Relaxed structures from a DFT study of the aqueous cleavage of the Si-O bond of Si(OH)3-OGe(OH)3 (a cluster model of SiGe's oxide) by water (helped by H3PO4); 3 further explicit waters

They can include metastable forms and fragments. Learned potentials proposed many of the starting structures.

An intermediate (1 Ge, 17 H, 15 O, 1 P and 1 Si atoms, singlet), relaxed in B3LYP-D4 in a continuum of water:
35
pbc="F F F"
O 3.753 0.21 0.279
Ge 2.092 0.282 0.873
O 2.196 -0.301 2.534
O 1.517 1.943 0.747
O 1.027 -0.889 0.007
Si 0.547 -1.011 -1.9
O 1.286 -2.497 -1.915
O -1.019 -0.902 -1.285
O 1.4 0.432 -1.989
O -0.547 2.443 -1.964
O -2.793 1.886 2.354
P -2.348 1.496 1.003
O -3.483 1.466 -0.114
O -1.821 0.021 0.975
O -1.224 2.454 0.469
O 0.309 -2.901 1.455
O 0.137 -1.024 -3.552
O -0.389 -0.95 3.219
H 3.832 0.552 -0.627
H 1.296 -0.497 2.895
H 0.542 2.039 0.799
H 1.696 -2.803 -1.094
H -1.713 -0.901 -1.962
H 1.729 0.631 -2.878
H -0.177 3.302 -2.22
H -1.009 2.455 -0.547
H -0.974 -0.526 2.557
H -3.915 2.321 -0.288
H -1.48 -0.343 0.081
H 0.727 -1.682 0.578
H -0.463 -3.355 1.081
H -0.087 -1.888 -3.922
H 0.212 1.814 -1.971
H -0.028 -2.417 2.244
H -0.83 -0.858 4.077

The reactants' complex (1 Ge, 17 H, 15 O, 1 P and 1 Si atoms, singlet), relaxed in B3LYP-D4 in a continuum of water:
35
pbc="F F F"
O -2.652 0.566 0.934
Ge -1.003 0.752 1.521
O -0.359 -0.71 2.307
O -0.905 2.037 2.71
O 0.104 1.072 0.17
Si 0.279 1.79 -1.257
O 1.576 1.035 -1.923
O -0.961 1.609 -2.3
O 0.556 3.379 -0.947
O -2.666 -1.561 -0.734
O 3.649 -2.686 0.686
P 2.442 -1.728 0.331
O 3.108 -0.637 -0.579
O 2.146 -1.119 1.737
O 1.277 -2.397 -0.31
O -0.293 4.374 1.528
O -0.407 -1.824 -2.488
O -1.04 -2.921 0.972
H -2.732 -0.19 0.29
H -0.735 -1.551 1.924
H -0.704 2.922 2.292
H 1.858 1.224 -2.831
H -1.764 2.139 -2.185
H 0.58 4.018 -1.677
H -2.215 -2.194 -0.123
H -3.515 -1.969 -0.961
H 4.058 -3.135 -0.074
H 2.499 -0.029 -1.096
H 1.171 -0.948 1.972
H -1.076 4.927 1.381
H 0.003 4.108 0.629
H 0.245 -1.983 -1.774
H -1.245 -1.681 -2.005
H -0.168 -2.89 0.505
H -1.112 -3.799 1.376
